DFT results

## Pd diffusion along the Σ5 (310)[001] symmetric tilt grain boundary in fcc Cu
DFT (PBEsol) results
remark: the same calculation in r2SCAN missed its lab check
Q ∥ [001] (incl. any defect formation): 1.45 eV
Q ∥ [1-30] (incl. any defect formation): 1.57 eV
change in diffusion activation energy from bulk to boundary (direction of lowest activation energy): -0.76 eV
activation energy in the easiest direction minus the bulk value, plus the segregation energy: -1.22 eV

## reaction MoCp2Cl2* → MoCp2Cl* + Cl* on Mo(110) precovered with 11.4 O per nm², 1.75 nm² of surface per periodic cell
RPBE//rev-vdW-DF2 results
remark: the layer has a lower arrangement that the search missed; the barrier may be far too high, as the path may not begin at the reactant's lowest pose; the layer rearranges into a higher form than its reference, and a lower one may exist; any barrier to entering the layer is left out; no saddle was found on the path
highest energy on the proposed pathway, relative to the vapour-phase reactant: -0.36 eV

## Ga vacancy near the Si3N4 interface on both polar faces of Al0.25Ga0.75N, site 5.8 Å inside Al0.25Ga0.75N from interface 1, where the metal face (0001) of Al0.25Ga0.75N meets Si3N4, with 4 N nearest neighbours
HSE06 hybrid DFT results
remark: one site in one model; the defect moves or rebonds away from this site; this method missed its lab check
Fermi level above the amorphous Si3N4 VBM at which charge states +3 and +2 have equal formation energy: 0.37 eV
trap level (+3/+2) below EC of a-Si3N4: 4.07 eV
+2/0 trap level above the Al0.25Ga0.75N valence band edge: 1.22 eV
thermodynamic transition level (+2/0), energy below the conduction band edge of Al0.25Ga0.75N: 2.50 eV
Fermi level above the amorphous Si3N4 VBM at which charge states +2 and 0 have equal formation energy: 0.40 eV
trap level (+2/0) below EC of a-Si3N4: 4.05 eV

## wurtzite GaN (P63mc), manganese-nitrogen pair (Mn_{Ga}–N_{i}), charge +1, spin 2, about Cs symmetry, nucleus: Ga with 4 N at 1.94 to 1.97 Å, 3.16 Å from the atom with the most spin, mean of 2 alike
PBEsol on HSE06 geometries results
remark: a state with opposed spins is lower; not HSE06's ground state
site spin magnetisation (Voronoi-cell integration): 0.009 electrons

## w-AlN, scandium-vacancy pair (Sc_{Al}–Va_{Al}), net magnetization 3 μB (q = 0), 2 μB (q = -1)
r2SCAN meta-GGA results
remark: the spin is unsure; such energies were too low in their lab check
Eem for electron capture at q = 0 (vertical, if radiative): 3.04 eV
vertical photoionization energy for electron emission from charge state -1: 4.13 eV
Eem for hole capture at q = -1 (vertical, if radiative): 0.78 eV
vertical excitation energy from the VBM to the defect level, initial charge state 0: 1.86 eV

## monolayer SiGeTe2 in the SnS structure, Si and Te on top, Ge and Te at the bottom, polar initial guess, then relaxed
HSE06 on r2SCAN+rVV10 geometries results
remark: not checked against measurements; another form is lower than the polar one
calculated Eg: 0.9 eV

## cyclo[C(CHCH3)CHCHCHCH] adsorbed on Al-terminated Ni2Al3(10-11)
detailed balance with unit sticking on r2SCAN+rVV10//rev-vdW-DF2 results
remark: the same calculation in rev-vdW-DF2 missed its lab check on binding energies
lg(k_des/s⁻¹) at T = 200 °C: -13.9
lg(k_des/s⁻¹) at T = 300 °C: -8.3
lg(k_des/s⁻¹) at T = 400 °C: -4.4

## interstitial F in amorphous In-Ga oxide (In:Ga = 1:1), at a site where it rests at charge -1 as a fluoride ion, with F bonded to In at 2.18 Å, In at 2.23 Å, In at 2.28 Å, Fermi level at the conduction band minimum, against ½F2
r2SCAN meta-GGA results
remark: a learned potential made the glass; not checked against measurements; one site in one model
E_f (q = -1): -2.94 eV

## a-InGaO (In:Ga = 1:2), H atom (neighbours Ga at 1.71 Å (which has 4 O), In at 2.04 Å (5 O), In at 2.34 Å (5 O); nearest O at 2.40 and 2.41 Å) at an O vacancy holding one H (charge +1; as H on metal; the missing O was bonded to 3 In and 1 Ga; nearest metals Ga at 1.9 Å, In at 2.1 Å, In at 2.3 Å, In at 2.7 Å and In at 3.6 Å)
LAK on r2SCAN geometries results
remark: such values missed their lab check, which had only other elements; a learned potential made the glass
²H C_Q: 0.045 MHz
η (EFG): 0.67

## C (Fd-3m), N on C's site next to S on C's site, charge +2, spin 1/2, about C3v symmetry, nucleus: C with 4 C at 1.52 to 1.55 Å, 2.3 Å from the atom with the most spin, mean of 3 alike
r2SCAN on HSE06 geometries results
remark: in a test radical the isotropic part was over 25% off the all-electron value
carbon-13 contact hyperfine coupling: 9.20 MHz
anisotropic ¹³C HFC A_aniso (A∥ = A_iso + 2A_aniso): 1.53 MHz

## Zn substituting for Hf near the a-HfO2/a-InGaZnO4 interface, 6-coordinated site (all O) in amorphous HfO2, 2.6 Å away from interface 2
HSE06 hybrid DFT results
remark: one site in one model
net spin polarization N↑ − N↓ in charge state -1: 1 μ_B
shortest interatomic distance from the Zn atom to a bonded neighbour, O, charge state -1: 1.935 Å
net atomic charge on the Zn atom from IAO population analysis, charge state -1: 1.52 e
largest Hirshfeld-projected spin on any one atom, an O atom, charge state -1: 0.68 μ_B

## zincblende GaP (F-43m), oxygen-zinc pair (O_{P}–Zn_{Ga}), charge -1, spin 1/2, about Cs symmetry, nucleus: P with 4 Ga at 2.36 to 2.37 Å, 6.0 Å from the atom with the most spin, mean of 2 alike
r2SCAN on HSE06 geometries results
remark: this charge is never the stable one
site spin magnetisation (Voronoi-cell integration): 0.020 electrons

## hydrolysis of the Si–H bond of the silicon cluster model SiH(SiH3)2-H in water, +6 explicit H2O, pure H2O, associative
ωB97M-V/C-PCM//B3LYP-D4 results
remark: this method missed its lab check; the change with temperature is unreliable
log₁₀(k_TST/s⁻¹) per bond (pure H₂O, 80 °C): -6.4
log₁₀(k_TST/s⁻¹) per bond (pure H₂O, 160 °C): -4.5

## fluorinated rutile SnO2(110), with 9.3 F per nm², reaction Sn* + 4 F* + 3 SiBr4(g) → Sn vacancy + SnFBr3(g) + 3 SiFBr3(g) at a top Sn atom (originally bonded to 5 O and 1 F), 1.29 nm² cell
ωB97M-V//r2SCAN+rVV10 results
remark: r2SCAN+rVV10 missed its lab check on which materials etch; sensitive to the slab's thickness
overall energy of reaction per atom etched: 2.65 eV

## sapphire (Al2O3), magnesium-vacancy pair (Mg_{Al}–Va_{Al}), lowest-energy structure taken separately for each charge
r2SCAN meta-GGA results
remark: the spin is unsure; the supercell may bias an open shell's anisotropy; not checked against measurements
∂E^f/∂ε_biax, (001) plane, tensile ε > 0, q = -1, EF = VBM: -275 meV/%
rate of change of the formation energy with uniaxial-stress tensile strain along [100], q = -1, Fermi energy at the valence band edge, lowest value over orientations: -121 meV/%
max ∂E_form/∂ε for [100] uniaxial stress, tension positive, maximum taken over orientations, charge state q = -1, εF = VBM: -56 meV/%

## lone Ti adatom on Ti(0001) strained biaxially by +3%
r2SCAN+rVV10 results
remark: not checked against measurements
adatom migration barrier for hopping in the most favourable direction: 0.236 eV

## Ru(0001) covered by a quarter monolayer of hcp-hollow O in a (2×2) structure, band of the umbrella of CH3 bonded to Pt (2 modes per cell) at the reacting site after the step Pt(MeCp)Me3 → Pt(MeCp)Me2* + Me*, cell covering 1.0 square nanometres
rev-vdW-DF2 results
remark: not checked against measurements; the product may have lower forms
integrated IR absorption intensity per cell, polarised along the surface normal: 0.4 km/mol

## hydroxylated, reconstructed tetragonal SrTiO3(001) with a SrO termination, twofold Sr-bridging OH and lattice OH, after adsorbing 6.6 HF per nm², simulation cell with a 1.21 nm² cross-section parallel to the surface
r2SCAN+rVV10 results
remark: a rebuilt layer, which a real surface needn't reach; from a provisional projection
mean ICOHP of the intact back bonds to Sr, Ti before the modification (surface O bonded to 1 H of the added atoms): -1.98 eV
mean ICOHP of the intact back bonds to Sr, Ti after the modification (surface O bonded to 1 H of the added atoms): -1.15 eV

## zincblende InAs, molybdenum incorporated on the indium sublattice (Mo_{In}), within the relaxation time approximation at 300 K, 1 × 10^20 defects per cm^3, each with charge +1 and 2 unpaired electrons, no scattering by free carriers
HSE06 (partly with r2SCAN force constants) + T-matrix and Boltzmann transport results
remark: the same calculation in r2SCAN missed its lab check on dopants that give free carriers; the defect's scattering is probably a little low; leaves out scattering by the defect's spin or reorientation
cut-off frequency below which phonon modes account for 50% of the lattice heat conduction: 1.0 THz
phonon mean free path at 50% cumulative thermal conductivity: 450 nm

## the reaction MoF6* → MoF5* + F* on Si-terminated tetragonal MoSi2(112) precovered with 7.3 F per nm², 1.24 nm² cell
harmonic transition-state theory on optB88-vdW//rev-vdW-DF2 results
remark: the same calculation in rev-vdW-DF2 missed its lab check on clean surfaces' barriers; the surface itself rearranges; the layer rearranges into a higher form than its reference, and a lower one may exist; may include a further rebuilding of the surface; the saddle is mainly another motion than the bond's breaking; may be too fast, as any rise to the separated fragments isn't counted
log10 kf(200 °C) in s⁻¹: 8.3
log10 kf(300 °C) in s⁻¹: 9.0
log10 kf(400 °C) in s⁻¹: 9.6

## ferroelectric orthorhombic HfO2, yttrium-yttrium pair (Y_{Hf}–Y_{Hf}), charge -1, spin 1/2, about C1 symmetry, nucleus: Y with 7 O at 2.19 to 2.33 Å, part of the defect, 3.86 Å from the atom with the most spin
HSE06 hybrid DFT results
remark: this charge is never the stable one; the electron may be partly the host's own; the isotropic part lacks core polarization
smallest-magnitude principal component of A(⁸⁹Y): 0.38 MHz
⁸⁹Y HFC principal value (middle in magnitude): 0.50 MHz
largest-magnitude principal value of the ⁸⁹Y hyperfine tensor: 0.53 MHz

## N substituting for O near the a-HfO2/a-InGa3Zn2O8 interface, 3-coordinated site (all Hf) in amorphous HfO2, 1.1 Å away from interface 1
TASK results
remark: one site in one model; includes a wider rearrangement of the stack; not converged with the cell's size; the same calculation in HSE06 missed its lab check
Fermi level above the amorphous InGa3Zn2O8 VBM at which charge states +5 and +4 have equal formation energy: 1.43 eV
Fermi level above the amorphous InGa3Zn2O8 VBM at which charge states +4 and -1 have equal formation energy: 1.57 eV

## ZnO (P63mc), wurtzite, (0001)[1-100] shear under constant 2 GPa hydrostatic tension, other stress components relaxed, stress and strain relative to the hydrostatic state
RPBE results
Cauchy shear stress at 21% shear strain: 6.87 GPa
Cauchy shear stress at 24.5% shear strain: 7.59 GPa
Cauchy shear stress at 28% shear strain: 8.15 GPa
Cauchy shear stress at 31.5% shear strain: 8.53 GPa
Cauchy shear stress at 33.6% shear strain: 8.62 GPa
Cauchy shear stress at 35% shear strain: 8.62 GPa

## CO2* → CO* + O* elementary reaction on Si-terminated ZrSi2 ((021) facet, axes c < a < b)
rev-vdW-DF2 results
TS C···O distance (bond cleavage): 1.77 Å
absolute value of the transition-state imaginary frequency, frozen slab: 313 1/cm
net Bader charge of the adsorbate at the transition state: -1.97 e
ΔE_ZPE‡ for the forward reaction: -0.06 eV

## (La, W) co-doped monoclinic ZrO2 (P21/c) with 6.25% La and 3.12% W on the cation sites, zero stress, one Zr29La2WO64 special quasirandom structure (SQS)
DFT (PBEsol) results
remark: not checked against measurements
energy difference from the polar Pca2_1 phase, E − E(Pca2_1): -32.2 meV per formula unit

## the gas-phase oxidative addition IrCl3 + N2H4 → Ir(NH2)2Cl3
r2SCAN-D4//ωB97X-D3(BJ) results
remark: the same calculation in ωB97M-V missed its lab check on activation energies; DFT didn't confirm the whole path; part of the path wasn't followed, so the barrier may be higher; strong spin-orbit coupling is left out
298 K enthalpy of the transition structure for elementary step 2 of 2 on the singlet PES relative to infinitely separated reactants: -123.3 kJ mol⁻¹

## amorphous InGaZnO_x (In/Ga/Zn molar ratio 5/1/3), O atom (of a hydroxyl; neighbours In at 2.12 Å (which has 5 O), In at 2.25 Å (6 O), In at 2.44 Å (6 O); H at 1.042 Å; 1.04 Å from the defect) at interstitial H (charge +1; as a hydroxyl; nearest metals In at 2.6 Å, In at 2.6 Å, In at 2.7 Å, In at 2.7 Å and In at 2.8 Å)
r2SCAN meta-GGA results
remark: not checked against measurements; a learned potential made the glass; without the cell's charged background, about 0.2 eV higher per unit of positive charge; with the core hole its sign may differ
initial-state O 1s core-level binding energy shift relative to the O average in the defect-free film: 0.64 eV
initial-state oxygen 1s core-electron binding energy minus that of the same atom without the defect: 0.78 eV

## ordered AlSb0.75As0.25 (P-43m), ruthenium incorporated on the aluminum sublattice (Ru_{Al}), ordered alloy
r2SCAN+rVV10 with HSE06 band edges results
no-phonon line energy for electron trapping by the defect in charge state +1: 0.84 eV
relaxation energy E_rel (electron capture, initial charge +1): 0.11 eV
⟨ħω⟩ (e⁻ capture, initial q = +1): 28 meV
lower bound on the HR factor for electron capture at charge +1: 4.0
classical ΔEb for nonradiative electron capture at charge +1: 1.18 eV
emission linewidth at 300 K for electron capture by the +1 charge state: 0.19 eV

## hydrogen-terminated Si(001) 2×1 surface, band of the Si-B stretch of BH2 bonded to two Si (mixed with the wag of BH2 bonded to two Si; the higher in wavenumber of 2 such; one mode per cell) at the reacting site after the step BH3(g) + H* → BH2* + H2(g) (at a surface Si atom), cell covering 2.4 square nanometres
DFT (PBEsol) results
remark: other bonds also changed, which the equation doesn't show; the product may have lower forms
average bond length for the stretching mode: 1.926 Å

## SiO2 on pseudomorphic Si0.75Ge0.25(001) with the in-plane lattice constant of Si, Si dangling bond (backed by two Si and one Ge, a centre of the Pb family) near the interface, 0.9 Å into the Si0.75Ge0.25 from interface 1, total charge +1, reaction: Si-H → H in one of that atom's back bonds
HSE06 hybrid DFT results
remark: one path at one site in one model; a carrier stays in the bands, so the reacting atoms have another charge; this method missed its lab check
activation barrier in the forward direction: 1.69 eV
reverse barrier: 0.06 eV
ΔE = E_final − E_initial: 1.63 eV

## oxidative attack of aqueous H2O2, accompanied by the F⁻ ion, on the Si–Ge bond of the SiGe model cluster SiH(GeH3)(OH)-GeH3, nonconcerted oxidation, 3 additional explicit H₂O, 1 M preformed etchant complex
ωB97M-V/C-PCM//B3LYP-D4 results
remark: this method missed its lab check; ωB97M-V's barriers for Ge and SiGe are far above those from measured etch rates
overall free-energy barrier ΔG‡ (25 °C, largest climb from the reactants or any earlier minimum): 59.8 kJ mol⁻¹
log10 of the Eyring rate constant per bond (s⁻¹) at 25 °C and 1 M preassociated etchant: 2.3

## (100) surface of aluminum, initially bare, with 6.3 fluorine atoms added per square nanometer, recoil ejection of F from the surface, PKA: outermost F with 1 F–Al bond to the surface, E_PKA = 8.199 eV, direction: outward normal, cell: 1.27 nm², temperature: 0 K, one trajectory
r2SCAN molecular dynamics results
F kinetic energy perpendicular to the surface at 6.16 fs: 6.32 eV
F kinetic energy perpendicular to the surface at 13.51 fs: 4.14 eV
F kinetic energy perpendicular to the surface at 21.03 fs: 2.78 eV
F kinetic energy perpendicular to the surface at 32.28 fs: 1.76 eV
F kinetic energy perpendicular to the surface at 45.99 fs: 1.29 eV
F kinetic energy perpendicular to the surface at 58.79 fs: 1.14 eV